First-principles data

r2SCAN+rVV10 predicts that Co1 P1 S4 (C2/m) has a lowest optical phonon at the zone centre (negative if imaginary) of 207.6 cm⁻¹.
GGA-PBEsol gives ordered Al1.5In0.5S3 (Cm) (+3% (001) biaxial strain) a lowest optical phonon at the zone centre (negative if imaginary) of 61.97 cm⁻¹, a mean electronic relative permittivity of 4.429 and a long-wavelength refractive index (mean over directions) of 2.105.
r²SCAN gives Ga1 Sb3 Zr2 (P-4m2) (applied [100]–[001] shear of +1.2%) a lowest optical phonon at the zone centre (negative if imaginary) of 83.42 cm⁻¹.
DFT-LDA predicts that Bi2Te3 (I41md) has a lowest optical phonon at the zone centre (negative if imaginary) of -42.40 cm⁻¹.